compound, symmetry, system, theory, remark, surface energy [J/m2]
(130) V4SrN4 surface, I4/m, -, r²SCAN, -, 1.50
(210) AuIrTa6 surface, Pm-3, -, r²SCAN, -, 2.86
Sm2MnCo3Si4, P-4m2, (103) surface, r²SCAN, -, 1.60
(001) FeF3 surface, P21/m, -, r2SCAN+U, may be polar, 0.99
rutile SnO2, P42/mnm, (110) surface, r²SCAN, -, 1.35
(10-12) AlSi3C3N surface, P3m1, -, r²SCAN, may be polar, 3.22
(112) AuMg surface, P42/mmc, -, r²SCAN, -, 0.88
(001) Th2FeN4 surface, I4/mmm, -, PBEsol, -, 1.52
(110) CaCs2Te2 surface, Ibam, -, r²SCAN, -, 0.19
(100) NiCrY2Si4 surface, Pmmn, -, r²SCAN, -, 1.67
(001) V2O5 surface, C2/m, -, r²SCAN, -, 0.02
(100) Mn3Ge surface, Pm-3n, -, r²SCAN, -, 1.41
Ti2WCo9, P-3m1, (10-11) surface, r²SCAN, -, 2.71
(10-10) AlMn2C surface, P63/mmc, -, PBEsol, -, 1.97
(40-1) Rh4Fe3 surface, C2/m, -, r²SCAN, -, 2.14
(01-18) Sn2In2BaSb2 surface, R-3m, -, r2SCAN+rVV10, perhaps lowered by a distortion, 0.61
(110) L21 TiFe2Ge surface, -, without spin polarization, r²SCAN, -, 2.67
V3Mn4C5, P-3m1, (01-12) surface, r²SCAN, -, 1.97
(111) Cr2BaS5 surface, Fd-3m, -, r²SCAN, -, 0.34
(210) BeCoMn2 surface, P42/mnm, -, r²SCAN, -, 2.18
(0001) Fe3ZrScGe surface, P63mc, -, r²SCAN, -, 2.11
(110) Ir2CrTi surface, I4/mmm, -, r²SCAN, -, 2.72
(102) SnPbS3 surface, Pnma, -, r2SCAN+rVV10, -, 0.41
(010) Ni2FeGe3 surface, Pnma, -, PBEsol, -, 1.62